DFT results

PBEsol on HSE06 geometries predicts that interstitial C next to interstitial H in diamond cubic Si (Fd-3m) (charge 0, spin 1/2, about C1 symmetry, nucleus: Si with 4 Si at 2.37 to 2.44 Å, 3.34 Å from the atom with the most spin) (remark: the isotropic part lacks core polarization) has a Si-29 contact hyperfine constant of -52.2 MHz and an A_dip(²⁹Si) (A∥ = A_iso + 2A_dip) of 1.17 MHz.
PBEsol on HSE06 geometries gives an arsenic–vacancy defect pair (As_Si–V_Si) in 4H-carborundum (P6_3mc) (4H polytype, charge -2, spin 1/2, on the quasi-cubic site of Si and the quasi-cubic site of Si, about C1 symmetry, nucleus: Si with 4 C at 1.83 to 1.90 Å, 1.83 Å from the atom with the most spin) (remark: the isotropic part lacks core polarization) a Si-29 contact hyperfine constant of 22.6 MHz and an A_dip(²⁹Si) (A∥ = A_iso + 2A_dip) of 0.35 MHz.
DD-PBE0 on HSE06 geometries gives the titanium interstitial in β-trisilicon tetranitride (P6_3/m) (charge +2, spin 1, about S6 symmetry, nucleus: Si with 4 N at 1.72 to 1.75 Å, 4.54 Å from the atom with the most spin, mean of 6 alike) (remark: the isotropic part lacks core polarization) a Si-29 contact hyperfine constant of -0.33 MHz and an A_dip(²⁹Si) (A∥ = A_iso + 2A_dip) of -0.14 MHz.